Calculated properties

| Formula | Symmetry | observed | Functional | Bulk modulus [GPa] |
|---|---|---|---|---|
| Hg2Cd2S3Te | #156 | - | Stillinger-Weber (force field) | 58 |
| PbSiC2 | #156 | - | LDA | 161 |
| ordered Cd0.2Zn0.8S | #119 | - | GGA-PBE | 63 |
| Na3LiI4 | P-43m | - | GGA-PBE | 12 |
| Pb2SSeTe2 | #12 | - | SevenNet-0 (machine-learned potential) | 12 |
| LiCNi3 | #221 | - | GGA-PBE | 164 |
| Al5Cu3Co | #10 | - | EAM (force field) | 93 |
| ordered Sn0.5Ge0.25Si0.25 | #160 | - | GGA-PBEsol | 57 |
| Ruddlesden–Popper Sn2Ba3O7 | - | - | SevenNet-0 (machine-learned potential) | 106 |
| B2AsSb | #115 | - | GGA-PBEsol | 121 |
| Co3IrSi8 | #65 | - | SevenNet-0 (machine-learned potential) | 162 |
| ZnO | F-43m | ZnO (zincite, P63mc): bulk modulus 142.6 GPa (single crystal, 298 K, adiabatic, constant electric field) | revPBE | 122 |
| OsCoNiSi6 | Imm2 | - | MACE-MPA-0 (machine-learned potential) | 170 |
| NiIr | #123 | - | GGA-PBEsol | 309 |
| HfTa2Si6 | #21 | - | PET-OMAD-S (machine-learned potential) | 164 |
| cubic perovskite barium metatitanate | - | bulk modulus 200 GPa (cubic perovskite) | PW91 | 166 |